Calculated properties

formula & space group & functional & absorption of a small sphere in water (400 to 700 nm) [μm²/μm³] & absorption of a small sphere in water (700 to 1350 nm) [μm²/μm³] \\
\hline
Ag2Pd3Se6 & C2/m & r2SCAN & 24 & 4.4 \\
Sc₄SnC₂Sb & P6̄m2 & r2SCAN & 19 & 5.1 \\
Y₄GeSiC & Cmcm & r2SCAN & 16 & 5.0 \\
La3SbSe2 & P-3m1 & r²SCAN+rVV10 & 15 & 20 \\
Mg14GaSi & P-6m2 & r2SCAN & 5.7 & 1.6 \\
Pd₅AlI₂ & I4/mmm & r²SCAN+rVV10 & 20 & 3.6 \\
Zr₂Ni₂Ge & C2/c & r2SCAN & 16 & 4.8 \\
Y₈As₃PS₃ & R3̄m & r2SCAN & 17 & 16 \\